formula, system, functional, remark, result
Fm-3m ScSe(100) on Fm-3m Au(100), -, r2SCAN+rVV10, -, work of separation per unit area 1.77 J/m2; d_min (film–substrate) 2.63 angstrom; contact potential difference -2.14 eV
"film of largely disordered Zr3Tc on a-Al2O3, with 7 interfacial O atoms per nm²", -, DFT-r2SCAN, a learned potential made the glass; this method failed its lab check, eWF 3.365 eV
I4/mmm Ba3In2O6(001) on C2/c Li3TaO4(001), -, r2SCAN+rVV10 with HSE06 band edges, -, valence band offset Ev(film) − Ev(substrate) 1.13 eV; conduction band offset Ec(film) − Ec(substrate) -2.91 eV
Rh2Ge/GaAs(110) Schottky contact, -, DFT-r2SCAN, -, interfacial energy γ 0.62 J/m2
crystalline NbZrN2 on amorphous ZrO2 with 7 O/nm² between them, -, DFT-r2SCAN, a learned potential made the glass, Φm of the separated electrode 5.417 eV
junction between MgS1−xSex (x = 0.8125) and InP on InP(110), -, HSE06 with spin–orbit coupling, this method failed a lab check: barrier for electrons, conduction band offset Ec(second layer) − Ec(first layer) -0.759 eV
type-B CoSi2(111)/Si(111) interface with S substituted for Si, incorporated dose: 1.95x10^14 at/cm2, DFT-HSE06, a lone dopant may differ; an idealized interface; the same calculation in r2SCAN failed its lab check, "barrier height for electrons (ΦB,n) 0.40 eV; Schottky barrier height to p-type material, φBp 0.76 eV"
Fm-3m CrN(100) on I41/amd TaBO4(100), -, r2SCAN+rVV10, -, work of separation per unit area 1.29 J/m2; d_min (film–substrate) 1.97 angstrom; interface dipole potential -1.26 eV